Computed values

GGA-PBEsol gives Ti2Ru4Ni2B [I4/mmm] (remark: without LO-TO splitting) a highest zone-center phonon frequency of 709 cm-1. SevenNet-l3i5 (machine-learned potential) predicts that Cu5Ag2 [R-3m] (remark: without LO-TO splitting) has a highest zone-center phonon frequency of 263 cm-1. MACE-MPA-0 (machine-learned potential) gives IrAuCd2In2 [P4/mmm] (remark: without LO-TO splitting) a highest zone-center phonon frequency of 155 cm-1. MACE-MPA-0+D3(BJ) (machine-learned potential) gives GaIn7Te3Se5 [P3m1] (remark: without LO-TO splitting) a highest zone-center phonon frequency of 234 cm-1. GGA-PBEsol predicts that MgMn2B2 [I4/mmm] (remark: without LO-TO splitting) has a highest zone-center phonon frequency of 693 cm-1. SevenNet-0 (machine-learned potential) predicts that CdSr2F6 [Cmce] (remark: without LO-TO splitting) has a highest zone-center phonon frequency of 384 cm-1. HSE predicts that Ni2Co2GeSi [P4mm] (remark: doubtful; without LO-TO splitting) has a highest zone-center phonon frequency of 385 cm-1. PET-OMat-S (machine-learned potential) gives LuCu2GeP [I4mm] (remark: without LO-TO splitting) a highest zone-center phonon frequency of 346 cm-1.